Calculated properties

According to r2SCAN, CoNi2Cu5 (space group R3m) has a volume of 11 Å³ per atom.
At the MACE-MPA-0 (machine-learned potential) level, Ba₄SbBiO (space group I4mm) shows a volume of 38 Å³ per atom.
According to HSE06, Ca₃Bi₃As₂PSeS₂ (space group P1) has a volume of 26 Å³ per atom.
At the r2SCAN level, RuNi₄Ga₅ (space group P4/mmm) shows a volume of 12 Å³ per atom.
According to PET-OMat-S (machine-learned potential), MgRh2Zn2 (space group P4/mbm) has a volume of 15 Å³ per atom.
According to PET-OMAD-S (machine-learned potential), ZrTiPt2Pd4 (space group P4/mmm) has a volume of 15 Å³ per atom.
At the PBEsol level, MgSc2Zn (space group P4/mmm) shows a volume of 20 Å³ per atom.
At the MACE-MPA-0 (machine-learned potential) level, Cs4KRb3Hg4Te4 (space group P222) shows a volume of 43 Å³ per atom.
According to PBEsol, Nb₃TiC₂Ge₂ (space group P3m1) has a volume of 14 Å³ per atom.
According to PBEsol, BaO6Cl2 (space group Fdd2) has a volume of 17 Å³ per atom.
According to rev-vdW-DF2, Fe₈S₄Te₃Se (space group I4mm) has a volume of 18 Å³ per atom.
At the PET-OMat-S (machine-learned potential) level, CrIr₃ (space group Pmmn) shows a volume of 14 Å³ per atom.
According to PET-OMat-S (machine-learned potential), KMgSbBr₆ (space group P312) has a volume of 37 Å³ per atom.
According to PET-OMat-S (machine-learned potential), RhAl₃ (space group Pnma) has a volume of 16 Å³ per atom.
According to PBEsol, Cu2InAlS4 (space group I-42m) has a volume of 19 Å³ per atom.
According to HSE06, Mn₉SiGe₂ (space group P3̄m1) (remark: doubtful: the cell isn't fully relaxed) has a volume of 16 Å³ per atom.